When TaNb4N5 (space group P-6m2) (+1.5% biaxial strain in the (0001) plane) is calculated with PW91, the density of states within about 0.2 eV of the Fermi energy is 0.115 states/eV per atom. When RuMoGe2 (space group P2_1, No. 4) is calculated with DFT-LDA, the density of states within about 0.2 eV of the Fermi energy is 0.639 states/eV per atom. When CaF2-type Al2Pt ((001) plane strained biaxially by +1%) is calculated with DFT (PBEsol), the density of states within about 0.2 eV of the Fermi energy is 0.399 states/eV per atom, the average Fermi velocity is 9.792 10⁵ m/s, the strain-induced change in total energy is 1.746 meV atom⁻¹ and the half-trace of the in-plane stress tensor (compression negative) is 1.636 GPa. We ran DFT (PBEsol) on beta-tin Si ((001) plane strained biaxially by +1%) and found that its density of states within about 0.2 eV of the Fermi energy is 0.362 states/eV per atom, its average Fermi velocity is 12.55 10⁵ m/s, its strain-induced change in total energy is 1.466 meV atom⁻¹ and its half-trace of the in-plane stress tensor (compression negative) is 1.681 GPa. We ran DFT (r2SCAN) on MnFeNi6 (space group P4/mmm) and found that its density of states within about 0.2 eV of the Fermi energy is 0.491 states/eV per atom, its spin polarization near E_F is -45.08 % and its largest on-site spin moment is 3.677 μ_B. When SnZnMn6C2 (space group P4/mmm, No. 123) (+3.6% [100] uniaxial strain) is calculated with PW91, the density of states within about 0.2 eV of the Fermi energy is 0.918 states/eV per atom, the spin polarization near E_F is -35.14 % and the largest on-site spin moment is 1.691 μ_B. In experiments on unstrained Fe0.5Ni0.5 (alloy, Fm-3m), the ordered moment is 2.54 μB (single crystal, for Fe, 300 K, disordered, neutron scattering). We ran DFT (PBEsol) on FeNi (space group P4/nmm, No. 129) ((110) plane strained biaxially by +1%) and found that its density of states within about 0.2 eV of the Fermi energy is 0.931 states/eV per atom, its average Fermi velocity is 3.022 10⁵ m/s, its spin polarization near E_F is -41.94 % and its largest on-site spin moment is 2.514 μ_B. When Cd3SSeTe (space group P3m1) is calculated with WC, the density of states within about 0.2 eV of the Fermi energy is 0.208 states/eV per atom. We ran DFT (PBE) on Mo2W2Nb (space group Fmm2, No. 42) ((001) biaxial strain, ε_∥ = +1.5%, ε_⊥ = 0) and found that its density of states within about 0.2 eV of the Fermi energy is 0.501 states/eV per atom, its strain-induced change in total energy is 12.86 meV atom⁻¹ and its half-trace of the in-plane stress tensor (compression negative) is 8.123 GPa. When B2 CdAu (space group Pm-3m, No. 221) ((001) plane strained biaxially by +2.4%) is calculated with LDA+SOC, the density of states within about 0.2 eV of the Fermi energy is 0.251 states/eV per atom and the average Fermi velocity is 14.56 10⁵ m/s. When Cu3Co (space group Pmm2, No. 25) is calculated with RPBE, the density of states within about 0.2 eV of the Fermi energy is 0.831 states/eV per atom, the spin polarization near E_F is -56.21 % and the largest on-site spin moment is 1.470 μ_B. We ran DFT-LDA on GaAgSeTe (space group Cm, No. 8) (-0.8% [001] uniaxial strain) and found that its density of states within about 0.2 eV of the Fermi energy is 0.407 states/eV per atom, its average Fermi velocity is 6.887 10⁵ m/s, its strain-induced change in total energy is 0.225 meV atom⁻¹ and its stress along the uniaxial loading direction (positive for tension) is -0.346 GPa. We ran SCAN on Pd (space group Fm-3m) and found that its density of states within about 0.2 eV of the Fermi energy is 2.032 states/eV per atom and its average Fermi velocity is 2.971 10⁵ m/s. We ran DFT (PBEsol) on ordered HgSe0.5Te0.5 (space group R-3m, No. 166) (lattice fixed to that of Pb2SeTe) and found that its density of states within about 0.2 eV of the Fermi energy is 0.750 states/eV per atom and its average Fermi velocity is 4.852 10⁵ m/s. When PbTaCSn (space group P3m1, No. 156) (lattice fixed to that of GeTaCSn) is calculated with DFT (PBEsol), the density of states within about 0.2 eV of the Fermi energy is 0.567 states/eV per atom. When ordered Ga0.5In0.5ZrN2 (space group Cmmm, No. 65) is calculated with DFT (r2SCAN), the density of states within about 0.2 eV of the Fermi energy is 0.246 states/eV per atom.